First-principles data

## strontium tin oxide Sr3Sn2O7 [I4/mmm]
HSE06 results
theoretical minimum direct energy gap: 4.385 eV